First-principles data

wurtzite ZnO [P63mc], Cu on Zn's site next to Na on Zn's site, charge 0, spin 1, about Cs symmetry, nucleus: Zn with 4 O at 1.95 to 2.03 Å, 3.22 Å from the atom with the most spin, mean of 2 alike | r2SCAN on HSE06 geometries (remark: the isotropic part lacks core polarization) | ⁶⁷Zn Fermi contact parameter a -3.35 MHz | axial component (A∥ − A_iso)/2 of the ⁶⁷Zn hyperfine tensor 0.47 MHz